| crystal | symmetry | case | method | remark | result |
|---|---|---|---|---|---|
| Na2Li4InSb (sodium lithium indium antimonide) | R-3m, rhombohedral | neutral antimony-on-lithium antisite defect (next to 3 In, 6 Li, 4 Na and 1 Sb), 32-atom cell | DFT-PBEsol | - | density of electronic states g(E) within roughly 0.4 eV on either side of the Fermi level 0.254 states/eV per atom |
| ordered Hf0.8Zr0.2C | R-3m, rhombohedral | neutral carbon monovacancy (site 1 of 3), 30-atom cell, from the pure elements | PET-MAD-S 1.6 (machine-learned potential) | - | defect formation enthalpy ΔHf 1.16 eV |
| ordered Hg0.5Zn0.5Se0.5Te0.5 | R3m, rhombohedral | - | Stillinger-Weber (force field) | - | volume 27.7 Å³/atom |
| Mo2CrN3 (molybdenum chromium nitride) | P-6m2, hexagonal | neutral molybdenum monovacancy, 24-atom cell | DFT-PBEsol | - | average outward displacement of the defect's nearest neighbors 0.047 Å; maximum displacement of a host atom from its unrelaxed position 0.088 Å |
| ordered In0.5Ga0.5Se | P3m1, trigonal | two-dimensional crystal, 4 layers | PBE+D3(BJ) | - | computed lowest direct band-gap energy E_dir 0.660 eV |
| HfTaSi2 (hafnium tantalum silicide) | R-3m, rhombohedral | neutral tantalum monovacancy, 28-atom cell | DFT-PBE | - | density of electronic states g(E) within roughly 0.4 eV on either side of the Fermi level 0.496 states/eV per atom |
| ordered Sn0.5Ge0.5 | P-3m1, trigonal | - | DFT-PBEsol | - | formation energy per atom 0.12 eV/atom |
| Bi4S3Te3 | Cm | Cl substituting for S (site 1 of 3), 1 in 9 | PBE+D3(BJ) | - | lattice constant a 7.326 Å; unit-cell parameter b 4.259 Å; c-axis length 19.09 Å; ⟨dNN⟩ (dopant site, 6-fold coordination) 3.106 Å; volume change per atom 0.903 % |
| Ca-La-In compound CaLaIn2 | I4/mmm, tetragonal | - | DFT (LDA) | doubtful: it includes the strain energy of another functional's geometry | energy relative to the composition-weighted average of CaIn and LaIn in their I4/mmm forms -8.016 meV per atom |
| ordered Ga1.5Al0.5O3 | Cm, monoclinic | neutral oxygen monovacancy (site 2 of 6), 30-atom cell, from the pure elements | DFT-PBE | doubtful: it includes the strain energy of another functional's geometry | defect formation enthalpy ΔHf 3.43 eV |
| AlSb | F-43m | neutral Sb vacancy, 32-atom cell, Al-rich | PET-OMat-S (machine-learned potential) | - | defect formation enthalpy ΔHf 3.03 eV |
| Al-Ru compound Al2Ru | Fm-3m, cubic | - | DFT-PBEsol | - | density of electronic states g(E) within roughly 0.2 eV on either side of the Fermi level 0.396 states/eV per atom; mean magnitude of the group velocity on the Fermi surface 7.833 10⁵ m/s |
| RhCuF8 (rhodium copper fluoride) | Imm2, orthorhombic | - | r2SCAN+rVV10 | - | net spin moment 0.20 μB per atom |
| Mg-Zn-Pd compound Mg2ZnPd | Fm-3m, cubic | (110) surface plane, 11.4 Å film | rev-vdW-DF2 | - | computed band gap 0.00 eV |
| PtPdSi2 (platinum palladium silicide) | Pmc2_1, orthorhombic | (010) surface plane, 12.2 Å film | DFT-PBEsol | - | work function φ 4.85 eV |
| ordered LaSc4Al0.5In0.5N6 | C2/m, monoclinic | - | rev-vdW-DF2 | doubtful: it includes the strain energy of another functional's geometry | formation energy per atom -1.67 eV/atom |
| Ca-Ag-Pb-Bi compound Ca4Ag2PbBi | R-3m, rhombohedral | palladium atom occupying a silver lattice site, 1 in 8 | PET-MAD-S 1.6 (machine-learned potential) | - | energy of substitution -0.38 eV |
| BaMn2P2 (barium manganese phosphide) | I4/mmm, tetragonal | (101) surface plane, 3.6 Å film | DFT-PBEsol | - | work function φ 3.98 eV |
| Na3SbO3 | I-43m, cubic | phosphorus atom occupying an oxygen lattice site, 1 in 12 | DFT-PBEsol | - | energy of substitution 5.09 eV |
| InGaAlP3 (indium gallium aluminum phosphide) | P3m1, trigonal | cadmium atom occupying an indium lattice site, 1 in 4 | DFT-PBE | - | lattice constant a 3.969 Å; c-axis length 9.908 Å; ⟨dNN⟩ (dopant site, 4-fold coordination) 2.532 Å; volume change per atom -0.478 % |
| zirconium silicate | - | (110) slab, about 9 Å thick | HSE06@PBE | - | computed band gap 6.40 eV |
| CuInSnO4 (copper indium tin oxide) | Imma, orthorhombic | - | DFT (r2SCAN) | - | net spin moment 0.04 μB per atom |
| Ag3Na5O4 (silver sodium oxide) | I4/mmm, tetragonal | neutral sodium-on-silver antisite defect (site 1 of 2), 24-atom cell, from the pure elements | AM05 | doubtful: it includes the strain energy of another functional's geometry | defect formation enthalpy ΔHf -1.37 eV |
| K3ClI2 | C2/m, monoclinic | neutral chlorine monovacancy, under +2.4% of biaxial strain in the (11-20) plane (on the ordered crystal's own axes), 24-atom cell | DFT (r2SCAN) | - | total spin magnetic moment of the cell 1 μB; largest local spin magnetic moment μ_spin 0.015 μB |
| GeCSn14 | F-43m | - | DFT-PBEsol | - | formation energy per atom 0.22 eV/atom |
| Al-Cu compound AlCu | C2/m, monoclinic | (001) surface plane, 13.0 Å film | rVV10 | doubtful: it includes the strain energy of another functional's geometry | surface formation energy 1.16 J m-2 |
| C54 titanium disilicide | - | tantalum atom occupying a titanium lattice site, 1 in 12 | PET-OMAD-S (machine-learned potential) | - | energy of substitution 0.19 eV |
| nevskite (bismuth monoselenide) | - | sulfur atom occupying a selenium lattice site (site 1 of 3), 1 in 18 | SevenNet-0+D3(BJ) (machine-learned potential) | - | energy of substitution -0.08 eV |
| ordered YSc0.5In0.5N2(100) surface | I4/mmm, tetragonal | 4.8 Å film | DFT-PBE | - | electron affinity (EA) 2.83 eV |
| Al3AsSb2 | I-4m2, tetragonal | - | RPBE | - | computed band gap 1.08 eV |
| ilmenite-type MnNiO3 | R-3 | (0001) surface, 4.6 Å film | DFT-PBE | not the ground state | ⟨dNN⟩ 1.851 Å; geometric slab thickness excluding atomic radii 2.986 Å; smallest interatomic separation 1.836 Å |
| breithauptite (NiSb) | P63/mmc | (11-20) surface, 7.8 Å film | revPBE | - | surface formation energy 0.77 J m-2 |